1. gaseous SbH2(NEtMe)⁺, doublet, cation of: (ethylmethylamido)dihydridoantimony: ωB97X-D3(BJ) (remark: the ion is at best metastable) Sb-H distance (center to ligand) 1.697 Å, Sb-N distance 2.122 Å, H-Sb-H angle 93 degrees, smallest H-Sb-N angle 89 degrees, largest H-Sb-N angle 91 degrees
2. gas-phase dissociation Ir(OAc)⁻ (rearranged) → Ir⁻ + OAc: ωB97M-V//ωB97X-D3(BJ) (remark: not checked against measurements; a ground state's spin is unsure) dissociation energy at 0 K 3.62 eV
3. Al–I bond cleavage in Al(CH<sub>3</sub>CH(CH<sub>2</sub>)CH<sub>3</sub>)I* to give Al(CH<sub>3</sub>CH(CH<sub>2</sub>)CH<sub>3</sub>)* and I* on Al-terminated Al<sub>3</sub>Ta(110): r²SCAN+rVV10//rev-vdW-DF2 (remark: this method puts whole depositions too far uphill) reaction energy (each species adsorbed separately) 0.36 eV
4. alpha-Al2O3 (R-3c), C on O's site, charge +1, spin 1/2, about C1 symmetry, nucleus: O with 4 Al at 1.84 to 2.17 Å, 2.51 Å from the atom with the most spin: DD-PBE0 on HSE06 geometries (remark: this charge is never the stable one) isotropic ¹⁷O hyperfine coupling a -31.3 MHz, axial ¹⁷O hyperfine coupling b (A∥ = a + 2b) -9.49 MHz, quadrupole coupling eQVzz/h of ¹⁷O 2.15 MHz, net spin on the atom (in its Voronoi cell) 0.058 electrons
5. 3C-SiC (F-43m), Mo<sub>Si</sub> center, defects of charge +2 at 1 × 10²⁰ cm⁻³, no scattering by free electrons or holes: HSE06 (partly with r²SCAN force constants) + T-matrix and Boltzmann transport (remark: the same calculation in r2SCAN missed its lab check on dopants that give free carriers; the defect's scattering is probably a little low; may not be converged in the phonon mesh; from a small supercell, whose images affect the defect strongly) lattice thermal conductivity at 300 K (free paths limited by boundaries to 20 nm) 29.1 W/(m K), lattice thermal conductivity at 300 K (free paths limited by boundaries to 100 nm) 60.0 W/(m K), lattice thermal conductivity at 300 K (free paths limited by boundaries to 1000 nm) 96.1 W/(m K)
6. aqueous conversion of [TaO(C6H4O2)(OH)2(H2O)]⁻ (distorted octahedral, singlet, ligand bound by 2 phenolic O) to [Ta(C6H4O2)(OH)4]⁻ (octahedral, singlet, ligand bound by 2 phenolic O), balanced by liquid water; ligand, in any protonation state: catecholate: r²SCAN-D4/SMD//B3LYP-D4 with no outer waters (remark: not checked against measurements) standard Gibbs energy change at 25 °C -3.5 kJ/mol
7. the reaction Al(CH3)3* → Al(CH3)2* + CH3* on Rh(111) precovered with 6.0 Cl per nm², 1.01 nm² cell: harmonic transition-state theory on r²SCAN+rVV10//rev-vdW-DF2 (remark: the same calculation in rev-vdW-DF2 missed its lab check on clean surfaces' barriers; the layer rearranges into a higher form than its reference, and a lower one may exist; the slab's lower magnetic state isn't used; may be too fast, as any rise to the separated fragments isn't counted) log10 of the forward rate constant in s⁻¹ (200 °C) 11.8, log10 of the forward rate constant in s⁻¹ (300 °C) 12.0, log10 of the forward rate constant in s⁻¹ (400 °C) 12.0, log10 of the reaction probability per collision from the gas (300 °C, if the layer doesn't block it) 0.0
8. NiO (100) surface, no adsorbates, reaction Ni* + TaCl5(g) → [1 Ta in Ni's place, with 3 Cl adsorbed]* + NiCl2(g) at a top Ni atom (originally bonded to 5 O), cell area 1.38 nm²: HSE06-D3(BJ)//r²SCAN+rVV10 (remark: not checked against measurements) reaction energy of the conversion -2.42 eV
9. baddeleyite-type HfO<sub>2</sub>, Li<sub>i</sub> center, N↑ − N↓ equivalent to 1 μB at q = 0 and 0 μB at q = -1: DD-r²SCAN (remark: one charge is never the lowest (negative U); the host also self-traps holes; such values missed their lab check) emission width at 0 K (hole capture at charge -1) 0.49 eV
10. the aqueous equilibrium [NbOF3(H2O)2] ⇌ [NbOF3(OH)(H2O)]⁻ + H⁺: ωB97M-V/SMD//B3LYP-D4 with no outer waters and a literature proton hydration energy (remark: this method missed its lab check; the method's mean absolute error on like measurements is 4.1 log units) pKa at 25 °C -1.0, standard Gibbs energy of reaction at 25 °C -5.6 kJ/mol
11. pair of bare W(110) and, as its reference, amorphous SiO<sub>2</sub> with 4.1 OH/nm², initial uptake of dicarbonyl(cyclopentadienyl)cobalt with no inhibitor, at 10 Pa precursor: transition-state theory on optB88-vdW//r²SCAN+rVV10 (no better than guessing on published processes) (remark: r2SCAN+rVV10 missed its lab check on sticking probabilities; first steps on ideal surfaces, not a film's selectivity; one patch of a glass that a learned potential made; the slab has a lower form; this approach missed its lab check on selectivity; uptake on SiO2 may be too low; uptake on W(110) may be too high) log10 of the uptake rate on W(110) over that on SiO2 (150 °C) 14.1, log10 of the uptake rate on W(110) over that on SiO2 (250 °C) 12.3, log10 of the uptake rate on W(110) over that on SiO2 (350 °C) 11.0
12. Br-covered Mo(321) surface (atomic Br adlayer), A = 1.11 nm²: RPBE//rev-vdW-DF2 mean formation energy per adsorbate (0.9 per nm², against Br2(g)) -2.68 eV, mean formation energy per adsorbate (2.7 per nm², against Br2(g)) -2.72 eV, mean formation energy per adsorbate (4.5 per nm², against Br2(g)) -2.45 eV, mean formation energy per adsorbate (5.4 per nm², against Br2(g)) -2.38 eV, mean formation energy per adsorbate (6.3 per nm², against Br2(g)) -2.27 eV, mean formation energy per adsorbate (7.2 per nm², against Br2(g)) -2.15 eV
13. La-doped HfO<sub>2</sub>/SiO<sub>2</sub>/Si(001), O atom (bonded to 2 Si at 1.62 to 1.64 Å with an angle of 141°; 3.0 Å into the amorphous SiO2 from the Si/SiO2 interface at the channel's lower face) in a stack: r²SCAN ΔSCF on HSE06 geometries (remark: atoms' shifts narrowly missed their lab check; one small model of the interface) core-level O 1s binding-energy shift (relative to the mean line inside the amorphous SiO2 on the channel's upper face) -0.05 eV
14. gas-phase release of a singly charged fluorine cation from TeOF⁺ to form TeO: ωB97M-V//ωB97X-D3(BJ) (remark: not checked against measurements) dissociation energy at 0 K 11.66 eV
15. a-InGaZnO<sub>4</sub> (cooling rate 270 K/ps), O atom (bonded to 1 In, 2 Ga and 1 Zn at 1.91 to 2.25 Å), pristine, quenched model 5: LAK on r²SCAN geometries (remark: such values missed their lab check; a learned potential made the glass; the sign means little, as η is near 1) quadrupole coupling C_Q of ¹⁷O -2.16 MHz
16. the aqueous cleavage of the Ge-Si bond of GeH(OH)2-SiH3 (a cluster model of SiGe) by HF, 3 further explicit waters, etchant at 1 mol/L, an alternative to the lowest path found, associative path: ωB97M-V/SMD//B3LYP-D4 (remark: this method missed its lab check; ωB97M-V's barriers for Ge and SiGe are far above those from measured etch rates) Gibbs energy barrier at 25 °C (largest rise from the reactants or any minimum reached first) 161.2 kJ/mol